Simulation summary

crystal & case & functional & remark & result \\
\hline
amorphous oxide of In and Ga in the atomic ratio 1:5 & Ga atom (bonded to 4 O; 2.79 Å from the defect) at interstitial H (charge +1; as a hydroxyl; nearest metals Ga at 2.2 Å, Ga at 2.5 Å, In at 2.6 Å, Ga at 2.8 Å and Ga at 3.0 Å) & LAK on r²SCAN geometries & such values missed their lab check; a learned potential made the glass; the sign means little, as η is near 1 & C_Q(⁷¹Ga) 12.8 MHz \\
amorphous Ga-Zn oxide (Ga:Zn = 1:2) & Ga atom (bonded to 5 O; 3.63 Å from the defect) at an O vacancy holding one H (charge +1; as H on metal; the missing O was bonded to 1 Ga and 2 Zn; nearest metals Ga at 1.7 Å, Zn at 1.9 Å, Zn at 3.3 Å, Zn at 3.3 Å and Ga at 3.3 Å) & r²SCAN & such values missed their lab check; a learned potential made the glass & C_Q(⁷¹Ga) -11.2 MHz; asymmetry parameter η of the electric field gradient tensor 0.84 \\
amorphous mixed oxide of indium, gallium and zinc in the atomic proportions 1:3:6 & Ga atom (bonded to 4 O; 2.17 Å from the defect) at an O vacancy (charge +2; the missing O was bonded to 1 Ga and 3 Zn; nearest metals Zn at 2.0 Å, Zn at 2.0 Å, Ga at 2.2 Å, Zn at 2.8 Å and Ga at 3.0 Å) & HSE06 on r²SCAN geometries & such values missed their lab check; a learned potential made the glass; includes a lasting rearrangement of the glass & C_Q(⁷¹Ga) -29.9 MHz \\
amorphous oxide of Ga and Zn in the atomic ratio 5:1 & Ga atom (bonded to 4 O at 1.80 to 1.89 Å) (the highest in coupling of 3 such), defect-free, quenched sample 5 & r²SCAN with semicore states & such values missed their lab check; a learned potential made the glass & C_Q(⁷¹Ga) -15.0 MHz \\
amorphous mixed oxide of indium, gallium and zinc in the atomic proportions 1:4:1 & Ga atom (bonded to 5 O and 1 H; to 6 O without the defect; 2.11 Å from the defect) at an O vacancy holding one H (charge +1; as H on metal; the missing O was bonded to 1 In and 3 Ga; nearest metals Ga at 1.9 Å, Ga at 2.1 Å, Ga at 2.5 Å, In at 2.5 Å and Ga at 3.2 Å) & r²SCAN & such values missed their lab check; a learned potential made the glass & C_Q(⁷¹Ga) -14.9 MHz; asymmetry parameter η of the electric field gradient tensor 0.54 \\
amorphous mixed oxide of indium, gallium and zinc in the atomic proportions 2:3:1 & Ga atom (bonded to 4 O at 1.80 to 1.91 Å), defect-free, quenched sample 8 & LAK on r²SCAN geometries & such values missed their lab check; a learned potential made the glass; the sign means little, as η is near 1 & C_Q(⁷¹Ga) -15.9 MHz \\
amorphous oxide of Ga and Zn in the atomic ratio 1:1 & Ga atom (bonded to 4 O; to 5 O without the defect; 2.12 Å from the defect) at an O vacancy (charge +2; the missing O was bonded to 1 Ga and 3 Zn; nearest metals Ga at 2.1 Å, Zn at 2.2 Å, Zn at 2.3 Å, Zn at 2.4 Å and Zn at 3.7 Å) & r²SCAN & such values missed their lab check; a learned potential made the glass & C_Q(⁷¹Ga) 30.6 MHz; asymmetry parameter η of the electric field gradient tensor 0.04 \\
amorphous oxide of In and Ga in the atomic ratio 1:2 & Ga atom (bonded to 4 O; 3.50 Å from the defect) (the lower in coupling of 2 such) at an O vacancy holding two H (charge +2; as one H on metal and a hydroxyl; the missing O was bonded to 2 In and 1 Ga; nearest metals Ga at 1.9 Å, In at 2.7 Å, Ga at 3.0 Å, Ga at 3.2 Å and In at 3.4 Å) & HSE06 on r²SCAN geometries & such values missed their lab check; a learned potential made the glass & C_Q(⁷¹Ga) 18.0 MHz \\